Simulation summary

HISS gives a (001)-oriented surface of Pd4Al (P213, no. 198) (6.6 Å slab) a work function of 4.64 eV.
AM05 predicts that a (11-20) film of BaSrCu2Si2 (about 8 Å thick, with Cs for the outermost Ba) has a density of states within about 0.2 eV of the Fermi level of 0.802 states/eV per atom.